DFT results

loss of Cl⁻ from SiClBrI on gas-phase electron attachment to leave neutral SiBrI | B2GP-PLYP-D3(BJ)//ωB97X-D3(BJ) (remark: not checked against measurements) | Eth (thermochemical, 0 K) -0.60 eV
the gas-phase ion-pair formation e⁻ + Si(CH2tBu)Cl3 → Si(CH2tBu)Cl2⁺ + Cl⁻ + e⁻ | B2GP-PLYP-D3(BJ)//ωB97X-D3(BJ) (remark: not checked against measurements) | Eth (thermochemical, 0 K) 8.01 eV
gas-phase dissociative electron attachment e⁻ + Nb(NMe2) → Nb⁻ + NMe2 | PBE0-D3(BJ)//ωB97X-D3(BJ) (remark: not checked against measurements; an atom's spin-orbit lowering may be too small) | Eth (thermochemical, 0 K) 2.88 eV
ReOF2⁻ + F dissociation channel of electron attachment to an isolated ReOF3 molecule | B2GP-PLYP-D3(BJ)//ωB97X-D3(BJ) (remark: not checked against measurements; a ground state's spin is unsure) | Eth (thermochemical, 0 K) 2.49 eV
electron-induced gas-phase heterolytic cleavage of SiF3(OSiH3) to SiF3⁻ and SiH3O⁺ with rearrangement of the cation | r2SCAN-D4//ωB97X-D3(BJ) (remark: not checked against measurements) | Eth (thermochemical, 0 K) 10.09 eV
TaCl4⁻ + Cl dissociation channel of electron attachment to an isolated TaCl5 molecule | CCSD(T)//ωB97X-D3(BJ) (remark: not checked against measurements; a ground state's spin is unsure) | Eth (thermochemical, 0 K) 1.78 eV
gas-phase dissociative electron attachment e⁻ + InMe2(NEt2) → InMe2⁻ + NEt2 | PBE0-D3(BJ)//ωB97X-D3(BJ) (remark: not checked against measurements) | Eth (thermochemical, 0 K) 1.34 eV
dissociative electron ionisation of an isolated C2HCl3 molecule into CCl2CCl⁺, atomic hydrogen and 2 outgoing electrons, parent molecule: trichloroethylene | r2SCAN-D4//ωB97X-D3(BJ) | Eth (thermochemical, 0 K) 13.23 eV